{"formula": "gaseous TeOF4", "case": "name: tetrafluorooxotellurium", "xc": "ωB97X-D3(BJ)", "largest F-Te-O angle [degrees]": 124}
{"formula": "gaseous GaMe2(NH3)", "case": "name: amminedimethylgallium", "xc": "PBE0-D3(BJ)//ωB97X-D3(BJ)", "remark": "not checked against measurements", "vertical ionization energy [eV]": 6.00, "adiabatic ionization energy [eV]": 4.89, "vertical electron affinity [eV]": 0.10, "adiabatic electron affinity (the anion is in loosely held pieces) [eV]": 0.56, "anion vertical detachment energy (the anion is in loosely held pieces) [eV]": 1.39}
{"formula": "the gas-phase dissociation SnCl(OEt)⁻ → Sn(OEt) + Cl⁻", "xc": "ωB97M-V//ωB97X-D3(BJ)", "remark": "not checked against measurements", "dissociation energy at 0 K [eV]": 1.68}
{"formula": "elementary step HCOOH* → COOH* + H* on CO-covered Rh(111) with 6.0 preadsorbed CO per nm²", "case": "1.01 nm² surface supercell", "xc": "harmonic transition-state theory on optB88-vdW//rev-vdW-DF2", "remark": "the same calculation in rev-vdW-DF2 missed its lab check on clean surfaces' barriers; any barrier to entering the layer is left out", "log10 of the reaction probability per collision from the gas (300 °C, if the layer doesn't block it)": -0.5}
{"formula": "reduced-density amorphous InGaZnO4 (ρ = 5.24 g cm⁻³)", "case": "O atom (bonded to 2 In, 1 Ga and 1 Zn at 1.98 to 2.13 Å), pristine, quenched model 2", "xc": "HSE06 on r2SCAN geometries", "remark": "such values missed their lab check; a learned potential made the glass", "quadrupole coupling C_Q of ¹⁷O [MHz]": -2.49}
{"formula": "interstitial C at the coincidence interface of tetragonal MoSi2(110) with Ti(0001)", "case": "one solute atom per 0.71 nm², matched at 4:9 surface cells, rotated by 0.1°, Ti strained by 2.8% and 2.5%", "xc": "RPBE", "remark": "the same calculation in r2SCAN missed its lab check; an idealized interface, with no sites tried inside the Ti; the conductor would break within itself first", "Rice-Wang change in the work of separation per solute atom (negative if embrittling) (solute on the MoSi2 fracture surface) [eV]": 0.95}
{"formula": "diamond (C)", "case": "Tc_C defect, most stable geometry for each charge state", "xc": "DD-r2SCAN", "isotropic principal value of the elastic dipole (positive if it expands the crystal) (charge -1, Fermi level at the valence band top) [eV]": 39.2}
{"formula": "amorphous multicomponent oxide with In, Ga and Zn cations in a mole ratio of 3:1:1", "case": "O atom (neighbours In at 2.09 Å (which has 4 O), In at 2.21 Å (6 O), In at 2.26 Å (6 O), In at 2.27 Å (4 O); 2.47 Å from the defect) at an O vacancy (charge +1; the missing O was bonded to 2 In and 2 Zn; nearest metals Zn at 1.7 Å, In at 2.1 Å, Zn at 2.3 Å, In at 2.4 Å and In at 3.8 Å)", "xc": "DFT-r2SCAN", "remark": "not checked against measurements; a learned potential made the glass; it may ionize in a larger cell; this form is never the stable one in HSE06", "isotropic ¹⁷O hyperfine coupling [MHz]": -81.0, "principal ¹⁷O hyperfine value (smallest in size) [MHz]": -68.0, "principal ¹⁷O hyperfine value (middle in size) [MHz]": -69.0, "principal ¹⁷O hyperfine value (largest in size) [MHz]": -105}
{"formula": "Sc-substituted wurtzite GaN (8.33% cation-site substitution)", "case": "film orientation (0001), biaxial strain 0%, one Ga44Sc4N48 SQS, switching path: uniform, via layered hexagonal", "xc": "DFT (LDA)", "spontaneous polarization (half the charge switched along c) [μC/cm²]": 132.8}
{"formula": "the reaction BO* → B* + O* on Mo(110)", "xc": "harmonic transition-state theory on optB88-vdW//rev-vdW-DF2", "remark": "the same calculation in rev-vdW-DF2 missed its lab check on barriers", "log10 of the forward rate constant in s⁻¹ (200 °C)": 1.6, "log10 of the forward rate constant in s⁻¹ (300 °C)": 3.6, "log10 of the forward rate constant in s⁻¹ (400 °C)": 5.0, "log10 of the backward rate constant in s⁻¹ (300 °C, per site at unit coverages)": 1.8}
{"formula": "the gas-phase dissociative ionization e⁻ + CHF2OCH3 → CH3OCF2 + H⁺ + 2 e⁻", "case": "parent molecule: difluoromethyl methyl ether", "xc": "B2GP-PLYP-D3(BJ)//ωB97X-D3(BJ)", "remark": "this method's mean absolute error is over its lab check's limit", "thermochemical threshold energy at 0 K [eV]": 17.88}
{"formula": "the gas-phase dissociative ionization e⁻ + IrFCl2 → IrCl2 + F⁺ + 2 e⁻", "xc": "B2GP-PLYP-D3(BJ)//ωB97X-D3(BJ)", "remark": "not checked against measurements", "thermochemical threshold energy at 0 K [eV]": 20.55}